Calculated properties

Q: What does transition-state theory on rev-vdW-DF2//r2SCAN+rVV10 give for the reaction Mo(PhEt)2 → Mo(PhEt)* + PhEt* (Mo(PhEt)2 = bis(ethylbenzene)molybdenum) at a full inhibitor layer of 3-hexyne (bound by hexyne → C6H9* + ½ H2; 2.8 per nm²), less one molecule per cell, on bare TiN(100) (1.78 nm² cell, gas at 10 Pa) (remark: not checked against measurements; a by-product's leaving isn't counted; a structure isn't fully relaxed; from a constrained structure, not a true saddle; other bonds change too; the inhibitors move aside, over an unknown barrier; with estimated vibrations)?
A: The lg(r<sub>net</sub> / s⁻¹) per site, competing pathways excluded, T = 150 °C is -12.9, the lg(r<sub>net</sub> / s⁻¹) per site, competing pathways excluded, T = 250 °C is -10.8 and the lg(r<sub>net</sub> / s⁻¹) per site, competing pathways excluded, T = 350 °C is -9.6.

Q: What does PBEsol with a finer k-mesh on r2SCAN+rVV10 geometries give for the short-circuited Mo(110)/Pca2_1-Hf<sub>0.5</sub>Zr<sub>0.5</sub>O<sub>2</sub>(001)/Mo(110) heterostructure (8 cation planes thick, ordered alloy, bcc Mo strained to fit the film, abrupt single-domain model, polarization counted from cubic fluorite, with Al in place of all the outermost cations and 1/2 O removed for each outermost cation at its top interface) (remark: not checked against measurements)?
A: The energy of the up-polarized state relative to the down-polarized state is -0.43 J m⁻².

Task: estimate the r2SCAN with HSE06 band edges result for interstitial Ta in anatase TiO2 (I41/amd) (remark: a lower state may be missing; spin-orbit coupling matters here, and is left out; less sure for a partly filled d or f shell; an unsure finite-size correction; the host's gap is unsure).
Answer: charge-state transition level (+5/+3) referenced to the VBM 3.19 eV and charge-state transition level (+5/+3) under the CBM 0.44 eV

Task: estimate the RPBE result for P solute at the fcc Rh Σ5 (001) twist grain boundary (Γ = 1/0.72 atoms/nm²) (remark: the same calculation in r2SCAN missed its lab check).
Answer: minimum segregation energy over all sites, relative to a substitutional site in bulk Rh (negative if bound) -1.29 eV

Q: What does r2SCAN ΔSCF on r2SCAN+rVV10 geometries give for a surface Mo atom (bonded to 10 Mo, and to 2 C of the adsorbate; 0.2 Å above the adsorbate-free surface's top heavy atom; one of 2 alike) beside intact adsorbed tricarbonyl(2,3-dimethylbutadiene)ruthenium on Mo(110) (clean surface) (θ = 0.89 nm⁻²) (remark: its lab check passed, but had no case like this; at best metastable, as a reacted form is lower)?
A: The Mo 3d5/2 core-level binding energy (CLBE, Fermi-level reference, aligned to one measured peak) is 227.93 eV, the Mo 3d5/2 core-level shift with respect to the substrate line is 0.03 eV, the Mo 3d5/2 CLS in the initial-state approximation, relative to the substrate peak is 0.17 eV and the Mo 3d5/2 XPS shift due to final-state effects, measured from the substrate's own peak is -0.14 eV.

Q: What does r2SCAN give for sulfur at the coincidence-lattice interface of copper (111) with the titanium-terminated (111) face of TiN (area per solute 0.66 nm², supercell with 4:3 surface cells, rotation angle 30°, in-plane strains in TiN of -2.4% and -2.4%) (remark: this method missed its lab check; an idealized interface, with no sites tried inside the TiN; the conductor would break within itself first)?
A: The ΔW<sub>sep</sub> per solute atom (Rice-Wang), solute on the TiN fracture surface, negative for embrittlement is -3.16 eV and the shift in the work of separation per unit interface area due to segregation, for cleavage leaving the solute on TiN is -0.76 J m⁻².

Q: What does LAK on r2SCAN geometries give for an O atom (bonded to 3 In; 3.96 Å from the defect) at an O vacancy holding one H (charge -1; as H on metal; the missing O was bonded to 4 In; nearest metals In at 1.8 Å, In at 2.0 Å, In at 2.6 Å, In at 2.8 Å and In at 3.4 Å) in amorphous oxide with a metal composition of In:Ga:Zn = 4:1:1 (remark: such values missed their lab check; a learned potential made the glass; it may ionize in a larger cell; metals trap two of the electrons, and in HSE06 such forms are almost never as stable as charge +1)?
A: The ¹⁷O C_Q is 3.90 MHz.

Q: What does PBEsol give for wurtzite GaN alloyed with Li and Ti at 4.17% and 8.33% of the cation sites, respectively (unstressed, disorder represented by a single Ga<sub>42</sub>Ti<sub>4</sub>Li<sub>2</sub>N<sub>48</sub> quasirandom cell) (remark: the same calculation in r2SCAN+rVV10 missed its lab check)?
A: The in-plane optical dielectric constant (perpendicular to c) is 6.16 and the electronic contribution-only relative permittivity ε<sub>∞</sub>,33, 3 ∥ c is 6.38.

Task: estimate the PBE0-D3(BJ)//ωB97X-D3(BJ) result for the gas-phase dissociative ionization e⁻ + BMe(NMe3) → BMe⁺ + NMe3 + 2 e⁻ (remark: not checked against measurements).
Answer: thermodynamic threshold (T = 0 K) 9.16 eV

Q: What does PBEsol on r2SCAN+rVV10 geometries give for a free-standing (110) film of 6 cation layers cut from tetragonal (P42/nmc) Hf0.5Zr0.5O2 (indexed on a 3.6 × 3.6 × 5.2 Å cell, Hf and Zr in alternate planes, with 1 H2O taken up on each face per 26 Å² cell) (remark: not checked against measurements; it may have no barrier to the lower form; only metastable)?
A: The energy with respect to the bulk monoclinic (P21/c) phase and isolated H<sub>2</sub>O at 0 K is 298.7 meV per cation.

Task: estimate the r2SCAN result for the point defect Al<sub>C</sub> in cubic C (Fd-3m, cubic) (total magnetization (μB): 2 for q = +1, 1 for q = 0) (remark: less sure for a partly filled level; one charge would lose its carrier to a band).
Answer: ΔQ in the one-dimensional configuration coordinate diagram (+1/0) 0.20 amu^½ Å and ΔR<sub>max</sub> between charge states +1 and 0 0.02 Å

Q: What does HSE06 ΔSCF on r2SCAN geometries give for an O atom (of a hydroxyl; neighbours Zn at 1.96 Å (which has 4 O), In at 2.13 Å (5 O); H at 0.966 Å; 0.97 Å from the defect) at interstitial H (charge +1; as a hydroxyl; nearest metals Zn at 2.5 Å, In at 2.7 Å, Ga at 3.2 Å, Ga at 3.4 Å and Zn at 3.5 Å) in InGaZnO<sub>4</sub> (amorphous, low density, 5.24 g/cm³) (remark: a learned potential made the glass; without the cell's charged background, about 0.2 eV higher per unit of positive charge)?
A: The O 1s XPS binding energy shift vs. the mean over O atoms in the defect-free film is 1.58 eV.

Q: What does PBEsol ΔSCF on r2SCAN+rVV10 geometries give for a surface O atom (bonded to Si, and to Hf of the adsorbate; 0.1 Å below the adsorbate-free surface's top heavy atom) beside reacted Hf(OMe)4 (split into C3H9HfO3 (on O) and CH3O (on Si)) on amorphous SiO2 with 4.1 F per nm² (coverage 0.69 per nm²) (remark: its lab check passed, but had no case like this; one small patch, and a learned potential made the glass; the surface is metastable, as it has a lower form; other products may be lower)?
A: The binding energy E<sub>b</sub> of the oxygen 1s level with respect to the vacuum level of the surface without adsorbates (calibrated to one measured line) is 537.10 eV and the O 1s core-level shift with respect to the substrate line is -1.67 eV.

Task: estimate the PBEsol on rescaled r2SCAN geometries (VASP) result for one Zr atom replacing one Si atom at the (3,1)-type single Shockley SF on (0001) in hexagonal SiC (P6<sub>3</sub>mc, hexagonal) (4H phase, Zhdanov symbol read toward the Si-terminated face, defect charge 0, with respect to its quasi-cubic bulk site) (remark: not checked against measurements).
Answer: relative energy of the site in a cubic-stacked layer 0.9 Å from the fault centre towards the anion-terminated face 0.190 eV, site energy at 1.6 Å from the fault center toward the cation face (hexagonal stacking) 0.190 eV and site energy at 4.1 Å from the fault center toward the cation face (hexagonal stacking) 0.001 eV

Q: What does HSE06 give for Cr on Si's site in Si2N2O (Cmc21) (in its lowest form at each charge) (remark: not checked against measurements)?
A: The relaxation volume at charge -2, Fermi level at the top of the valence band is 15.7 Å3 and the relaxation volume in charge state -2 with the Fermi level at the conduction band minimum is -2.8 Å3.

Q: What does r2SCAN give for the tetragonal polymorph of HfO<sub>2</sub> (P42/nmc) (pinned to the (001) surface mesh of the polar phase at 0% biaxial strain, own lowest-energy film orientation) (remark: the same calculation in r2SCAN+rVV10 missed its lab check; functionals disagree widely)?
A: The tr(ε^S)/3 (static, relative) is 130.2, the static permittivity normal to the film at fixed strain, with its fourfold axis in the film's plane is 194.8, the lowest principal low-frequency permittivity at constant strain, electronic plus ionic is 16.5, the middle principal static relative permittivity at fixed strain is 179.2 and the highest principal static k value at fixed strain is 194.9.